Task: estimate the r2SCAN+rVV10 result for an adsorbed molybdenum cluster of 3 atoms on clean AlN(10-10) (lowest flat-lying form).
Answer: d_min(Mo-Mo) in the cluster 2.26 angstrom, min. distance to a surface nitrogen atom 2.05 angstrom, Q_Bader of the cluster 0.01 e, net spin magnetization of the cluster by Hirshfeld partitioning 1.4 μB and adhesion energy relative to the free cluster frozen in its supported geometry (positive = bound) 6.81 eV

Task: estimate the LAK + Boltzmann transport with a constant relaxation time result for ullmannite-type PdSbTe (r2SCAN structure) (remark: the same calculation in r2SCAN missed its lab check on Hall coefficients for a constant mean free path; the mean Hall coefficient's sign depends on the scattering that is assumed).
Answer: ordinary R_H at 295 K (low-field limit, negative if electron-like) -2.46 ×10⁻¹⁰ m³/C

Q: What does PBEsol (partly with r2SCAN force constants) + T-matrix and Boltzmann transport give for the B_Mg defect in cubic MgO (space group #225) (charge +1, B relaxed off the site, no free-carrier scattering, 1e20 defects/cm³) (remark: the same calculation in r2SCAN missed its lab check on dopants that give free carriers)?
A: The lattice thermal conductivity at 300 K with defect scattering from the mass difference only is 51.7 W/m-K.

Task: estimate the r2SCAN meta-GGA result for the bcc Mo(110) / Al-terminated θ-CuAl2(110) junction (listed from the bottom up, matched at 15:5 surface cells, strained by up to 2.8%, each crystal's close-packed rows turned from the last one's by 2°) (remark: an idealized interface).
Answer: interlayer spacing between the lower Mo and the upper CuAl2 2.08 angstrom, shortest Mo–Al bond across the interface of lower Mo and upper CuAl2 2.58 angstrom and shortest Mo–Cu bond across the interface of lower Mo and upper CuAl2 2.61 angstrom

Q: What does RPBE//rev-vdW-DF2 give for the reaction Al(Me-amd)* → Al* + Me-amd* on Al-terminated θ-CuAl2(001) (Me-amd: N,N'-dimethylacetamidinate) (remark: this method puts whole depositions too far uphill)?
A: The reaction energy at infinite separation of the adsorbed species is -0.81 eV.

Q: What does PBE0-D3(BJ)//ωB97X-D3(BJ) give for the gas-phase dissociative ionization e⁻ + C7F8 → C7F7⁺ (SMILES F[C](F)c1c(F)c(F)c(F)c(F)c1F) + F + 2 e⁻ (parent molecule: octafluorotoluene)?
A: The reaction threshold energy from thermochemistry at 0 K is 12.34 eV.

Q: What does r2SCAN meta-GGA give for Y:ZrO2 in the antipolar Pbca phase, 12.5 cation% Y, with compensating V_O on 3.12% of O sites (stress-free, one quasi-random Zr28Y4O62 cell)?
A: The pseudocubic lattice parameter, shortest axis is 5.095 angstrom, the intermediate edge length of the pseudocubic cell is 5.157 angstrom and the longest pseudocubic lattice parameter is 5.283 angstrom.

Q: What does DFT-LDA give for Ba-substituted perovskite SrTiO3 (1 Ba on Sr sites per 4 formula units) (stress-free) (remark: not checked against measurements; a lower form of the perovskite cell exists)?
A: The relative energy ΔE referenced to 0.75 perovskite SrTiO3 and 0.25 perovskite BaTiO3 is 23.9 meV per formula unit.

Q: What does HSE06-D3//r2SCAN+rVV10 give for CH3 on α-cristobalite SiO2(101) with 4.9 single silanols per nm² (coverage 0.61 per nm², intact) (remark: the same calculation in r2SCAN+rVV10 missed its lab check)?
A: The adsorption energy E_ads (negative = exothermic) is -0.25 eV.

Task: estimate the rev-vdW-DF2//r2SCAN+rVV10 result for the reaction O-H* + MoO2Cl2 → O-MoO2Cl* + HCl on 4H-SiC(0001) with 1 ML of OH (one atop each surface Si) (0.98 nm² cell) (remark: not checked against measurements; on the hexagonally stacked one of this polytype's two terraces).
Answer: reaction energy from the separated reactants to the adsorbed products -0.45 eV, ΔE_rxn (separated reactants → separated products) -0.15 eV and energy cost of desorbing the volatile by-product 0.29 eV

Task: estimate the r2SCAN meta-GGA result for a Zn atom (bonded to 4 O; 3.94 Å from the defect) at an O vacancy (charge 0; the missing O was bonded to 2 Ga and 1 Zn; nearest metals Ga at 1.3 Å, Ga at 1.3 Å, Zn at 3.0 Å, Zn at 3.0 Å and Zn at 3.5 Å) in amorphous InGaZnO_x (In/Ga/Zn molar ratio 1/3/6) (remark: such values missed their lab check; a learned potential made the glass; includes a lasting rearrangement of the glass).
Answer: ⁶⁷Zn quadrupole coupling constant (C_Q) 28.0 MHz and EFG asymmetry parameter η 0.54

Q: What does rev-vdW-DF2 give for B_Ir in Ir(111) (site depth 2.2 Å) (B relaxes off the site) (remark: this method missed its lab check on pure metals)?
A: The energy change on replacing one iridium atom with boron drawn from gaseous BH3 less 3/2 H2, the removed atom going to solid iridium is -0.01 eV and the solute segregation energy (zero at the corresponding site 4.4 Å deep, negative where this site is more stable) is -0.72 eV.

Task: estimate the r2SCAN meta-GGA result for an In atom (with a share of the trapped electrons; neighbours O at 2.12, 2.15, 2.18 and 2.32 Å; nearest metal Ga at 2.81 Å; 1.89 Å from the defect) at an O vacancy (charge 0; the missing O was bonded to 1 In and 2 Ga; nearest metals Ga at 1.5 Å, In at 1.9 Å, Ga at 2.7 Å, Zn at 3.2 Å and Zn at 3.3 Å) in low-density a-InGaZnO4 (ρ = 4.75 g/cm³) (remark: such values missed their lab check, which had only other elements; a learned potential made the glass).
Answer: quadrupole coupling constant C_Q of ¹¹⁵In 150 MHz and EFG asymmetry parameter η 0.18

Task: estimate the transition-state theory on optB88-vdW//r2SCAN+rVV10 result for the reaction [C6H5S]* + Ru(EtCp)2 → EtCp* + [C6H5S]Ru(EtCp) (Ru(EtCp)2 = bis(ethylcyclopentadienyl)ruthenium) at a full inhibitor layer of benzenethiol (bound by PhSH → C6H5S* + ½ H2; 2.8 per nm²), less one molecule per cell, on bare TiN(100) slab (1.78 nm² cell, gas at 10 Pa) (remark: not checked against measurements; a lower path may exist; from a constrained structure, not a true saddle; its electronic state is in doubt; with estimated vibrations).
Answer: log10(r_net / s⁻¹) per site at 150 °C, competing reactions neglected -30.2, log10(r_net / s⁻¹) per site at 250 °C, competing reactions neglected -23.8 and log10(r_net / s⁻¹) per site at 350 °C, competing reactions neglected -19.5

Task: estimate the r2SCAN + dilute-defect thermodynamics result for Si on Ni's site paired with interstitial Ni in cubic Ni3Si (space group #221) (lowest such form found) (remark: not checked against measurements; uses lower magnetic states in which it wasn't relaxed).
Answer: Arrhenius formation energy at 300 °C at exact stoichiometry 4.12 eV, effective formation energy at 300 °C with 0.2 at.% excess Ni 4.87 eV and effective formation energy at 300 °C with 0.2 at.% excess Si 3.38 eV

Q: What does ωB97M-V//ωB97X-D3(BJ) give for gaseous CrOCl⁻ (anion of: chlorooxochromium)?
A: The ground state multiplicity M is 5.

Task: estimate the r2SCAN+rVV10 result for a short-circuited metal-insulator-metal stack (metal: Cu(111), insulator: wurtzite Al0.86Sc0.14N(0001)) (8 cation planes thick, ordered alloy with zigzag chains of the rarer cation, fcc Cu strained to fit the film, abrupt single-domain model, at the interface that the polarization points toward) (remark: not checked against measurements).
Answer: areal density of contacts between aluminum in the film and copper in the electrode 29.6 per nm², minimum d(Al–Cu) across the interface (film Al, electrode Cu) 2.59 angstrom, mean interfacial bond length between film Al and electrode Cu 2.77 angstrom, areal density of contacts between scandium in the film and copper in the electrode 11.5 per nm², minimum d(Sc–Cu) across the interface (film Sc, electrode Cu) 2.60 angstrom and mean interfacial bond length between film Sc and electrode Cu 3.25 angstrom

Q: What does optB88-vdW//rev-vdW-DF2 give for the reaction MoO2Br2* → MoO2Br* + Br* on Mo(110) precovered with 10.7 O per nm² (1.12 nm² cell) (remark: the same calculation in rev-vdW-DF2 missed its lab check on clean surfaces' barriers; the layer has a lower arrangement that the search missed; the barrier may be too high, as the path starts above the reactants' lowest state; the layer rearranges into a higher form than its reference, and a lower one may exist)?
A: The transition-state energy referenced to the vapor-phase reactant is -2.23 eV and the transition-state energy relative to that on the clean surface, both referenced to the gas phase is 2.89 eV.

Task: estimate the r2SCAN+rVV10 result for a free-standing (11-20) film of 4 cation layers cut from hexagonal (P-3m1) La2O3 (indexed on a 3.9 × 3.9 × 6.1 Å cell, bare) (remark: not checked against measurements).
Answer: magnitude of the in-plane relative cation–anion displacement in the middle of the slab 0.107 angstrom and out-of-plane polar displacement of cations relative to anions at the film centre (magnitude) 0.000 angstrom

Task: estimate the RPBE on r2SCAN geometries result for Pd_i diffusion in orthorhombic TiSi2 (space group #70) (axes a < b < c) (remark: not checked against measurements).
Answer: activation energy for migration in three dimensions 0.88 eV and E_sol of Pd at the highest saddle point (μ_Pd = E_bulk) 2.86 eV

Task: estimate the r2SCAN-D4/SMD//B3LYP-D4 result for the aqueous reaction with reactants SiF2(OSiH3)2 and H2O and products SiH3(OH) and SiF2(OH)(OSiH3) (undissociated molecules at 1 mol/L in pure water, no explicit solvent) (remark: checked against only a few measurements).
Answer: Gibbs free energy of reaction at 25 °C 5.5 kJ mol⁻¹

Q: What does PBE0-D3(BJ) give for the gas-phase reaction Zr(NHMe)(OMe)3 → Zr(OMe)3 + NHMe?
A: The initial-state Zr-N bond length for the ligand that is lost is 2.045 angstrom, the total Wiberg-Mayer bond order to the leaving ligand is 0.96, the k_rel (relaxed force constant) of the bond undergoing dissociation is 289 N/m, the total Bader charge of the departing ligand in the reactant complex is -0.60 e and the D_e to unrelaxed fragments is 398 kJ mol⁻¹.

Q: What does r2SCAN+rVV10 give for a surface Co atom (bonded to 9 Co, and to S of the adsorbate; 0.1 Å above the adsorbate-free surface's top heavy atom) beside reacted H2S (split into S (on Co) and 2 × H (on Co)) on bare Co(0001) (coverage 1.19 per nm²) (remark: other products may be lower)?
A: The d_min(Co–Co) is 2.42 angstrom, the upper end of the Co–Co bond-length range is 2.53 angstrom and the Co–S bond length to the adsorbate is 2.14 angstrom.

Task: estimate the vdW-DF2 result for a chlorotrimethylsilane molecule adsorbed on the clean (110) face of RuAl (coverage 1.00 per nm², reacted: split into SiC2H6 (on Ru), CH3 (on Ru) and Cl (on Al and Ru), 1 Si-C and 1 Si-Cl bonds opened) (remark: the same calculation in r2SCAN+rVV10 missed its lab check; other products may be lower).
Answer: reactive adsorption energy from the gas (negative if exothermic) -0.53 eV

Task: estimate the HSE06 hybrid DFT result for Ti on Hf's site in HfO2 (space group Pca21) (in its lowest form at each charge) (remark: the supercell may bias an open shell's anisotropy; not checked against measurements).
Answer: lowest principal value of the elastic dipole tensor for q = -2, E_F = E_VBM (positive = expansive) 0.9 eV, intermediate principal component of the defect elastic dipole in charge state -2, Fermi energy at the valence-band maximum, positive for a defect that expands the host 7.6 eV and P_max(q = -2, E_F = E_VBM), largest eigenvalue of the elastic dipole tensor (positive = expansion) 9.3 eV

Task: estimate the HSE06 hybrid DFT result for O vacancy in the vicinity of the a-Al2O3/a-HfO2 interface (0.5 Å into the amorphous HfO2 from interface 2, at a site bonded to 1 Al + 3 Hf) (remark: one site in one model).
Answer: total spin magnetization in charge state +1 1 μB, min. Al-Hf distance across vacancy (charge state +1) 3.06 angstrom and peak single-atom spin from Hirshfeld population analysis, on Hf, in the +1 charge state 0.31 μB

Q: What does PBEsol on HSE06 geometries give for the (V_Al–N_O) defect complex in alpha-Al2O3 (charge -1, spin 1/2, about C1 symmetry, nucleus: Al with 5 O at 1.76 to 2.10 Å and 1 N at 2.01 Å, 2.01 Å from the atom with the most spin) (remark: the isotropic part lacks core polarization)?
A: The a_iso(²⁷Al) is -19.5 MHz and the ²⁷Al dipolar hyperfine coupling b (A_∥ = a_iso + 2b) is 0.78 MHz.

Task: estimate the r2SCAN meta-GGA result for an O atom (bonded to 1 In, 2 Ga and 1 Zn; 3.46 Å from the defect) at interstitial H (charge +1; as a hydroxyl; nearest metals Zn at 2.4 Å, Ga at 2.4 Å, In at 2.7 Å, Zn at 3.1 Å and In at 3.1 Å) in amorphous InGaZnO_x (In/Ga/Zn molar ratio 1/3/2) (remark: not checked against measurements; a learned potential made the glass; without the cell's charged background, about 0.2 eV higher per unit of positive charge; with the core hole its sign may differ).
Answer: ΔE_B(O 1s, initial state) with respect to the pristine-film O average 0.54 eV and initial-state ΔBE(O 1s) vs. the same atom without the defect 0.19 eV

Task: estimate the r2SCAN-D4/SMD//B3LYP-D4 result for the reaction of H2F3⁻(aq) with the low-k SiOCH model cluster Si(CH3)3-OSiH3 that cleaves the Si–O bond (3 further explicit waters, etchant at 1 mol/L, direct path with no adduct) (remark: this method missed its lab check).
Answer: Gibbs energy of activation at 25 °C taken as the largest increase from the reactants or any preceding minimum 80.4 kJ mol⁻¹ and lg(k/s⁻¹) per bond from Eyring theory at 25 °C and c(etchant) = 1 mol/L -1.3

Task: estimate the harmonic transition-state theory on optB88-vdW//rev-vdW-DF2 result for the splitting of SiCl2CH3* into CH3* and SiCl2* on the NiSi2(111) surface with silicon as the outermost layer (remark: the same calculation in rev-vdW-DF2 missed its lab check on barriers).
Answer: log10 k_f(200 °C) in s⁻¹ -6.6, log10 k_f(300 °C) in s⁻¹ -3.2, log10 k_f(400 °C) in s⁻¹ -0.9 and log10 of the reverse rate coefficient in s⁻¹ per surface site at 300 °C, for unit coverages of the reacting species -1.5

Task: estimate the RPBE on r2SCAN+rVV10 geometries result for one Bi atom on free-standing graphene bearing a double vacancy with 4 rim substitutions alternating between N and O (remark: the same calculation in r2SCAN+rVV10 missed its lab check; may not be converged).
Answer: E_sheet + E_free atom − E_sheet+atom at the most stable site -0.28 eV and most favourable site energy, adatom on the perfect sheet taken as zero 0.16 eV

Task: estimate the r2SCAN on r2SCAN+rVV10 geometries result for the bare m-WO3(001) surface.
Answer: optical dielectric constant ε_∞ at the center of a thin slab, perpendicular to the surface 4.3